First-principles data

Crystal	System	Method	Remark	Stable charge across the gap of monolayer MoS2 [e]
H-decorated V_O near the interface between amorphous HfO₂ and monolayer MoS₂	d_int = 1.1 Å (in a-HfO₂, from interface #1)	TASK	one site in one model; shallow levels aren't counted; the passivant doesn't stay bonded at the defect; includes a wider rearrangement of the stack	3